HSE06 ΔSCF on r²SCAN+rVV10 geometries predicts that a surface Hf atom (bonded to 4 O, and to O and F of the adsorbate; 0.8 Å below the adsorbate-free surface's top heavy atom) beside intact adsorbed hexafluoroacetylacetone (enol) on clean m-HfO₂(001) (surface coverage 0.95 nm⁻²) (remark: its lab check passed, but had no case like this; the surface is metastable, as it has a lower form; at best metastable, as a reacted form is lower; a bond of the surface opens; less sure for a transition metal in a compound) has a core-level Hf 4f7/2 binding-energy shift (relative to the substrate's own line) of 0.35 eV.